First-principles data

Calculations on Ti3Ta5C4 (space group P3m1) (no spin) with DFT (r2SCAN) yield a density of 11.18 g/cc, an E_coh per atom of 7.72 eV per atom and a total DOS at the Fermi energy of 0.59 per eV per atom.

Calculations on Fe5Mn3W4 (space group P-6m2) with DFT (r2SCAN) yield a density of 12.82 g/cc, an energy relative to competing phases of 140 meV per atom, an E_coh per atom of 5.27 eV per atom and a total DOS at the Fermi energy of 0.72 per eV per atom.

With DFT (r2SCAN), we obtain for ReC (space group P-6m2) a density of 16.49 g/cc, an E_coh per atom of 7.39 eV per atom and a total DOS at the Fermi energy of 0.362 per eV per atom.

With DFT (r2SCAN), we obtain for NiTa4P (space group I422) a density of 14.62 g/cc, an energy relative to competing phases of 9 meV per atom, an E_coh per atom of 7.27 eV per atom and a total DOS at the Fermi energy of 0.50 per eV per atom.

With DFT (r2SCAN), we obtain for MoAl3 (space group Immm) (no spin) a density of 4.93 g/cc, an E_coh per atom of 4.39 eV per atom and a total DOS at the Fermi energy of 0.822 per eV per atom.

Calculations on Pd7In3 (space group C2/m) with DFT (r2SCAN) yield a density of 11.11 g/cc, an energy relative to competing phases of 2 meV per atom, an E_coh per atom of 4.13 eV per atom and a total DOS at the Fermi energy of 0.28 per eV per atom.

With r2SCAN+rVV10, we obtain for Hf5CuSn3 (space group P63/mcm) a density of 12.02 g/cc, an energy relative to competing phases of -14 meV per atom, an E_coh per atom of 5.78 eV per atom and a total DOS at the Fermi energy of 0.74 per eV per atom.

Calculations on In2Sc6O (space group P-3m1) with DFT (r2SCAN) yield a density of 4.72 g/cc, an energy relative to competing phases of -5 meV per atom, an E_coh per atom of 4.60 eV per atom and a total DOS at the Fermi energy of 0.53 per eV per atom.